Simulation summary

| crystal | system | theory | remark | out-of-plane IR intensity per cell [km/mol] |
|---|---|---|---|---|
| α-cristobalite SiO2(101) with a single-silanol density of 4.9 nm⁻² | band of the umbrella of CH3 bonded to O (mixed with the antisymmetric deformation of CH3 bonded to O; 3 modes per cell) at the reacting site after the step O-H* + Si(nPr)(OMe)3 → O-Si(nPr)(OMe)2* + MeOH, lateral cell size 1.6 nm² | rev-vdW-DF2 | not checked against measurements; the product may have lower forms | 2.9 |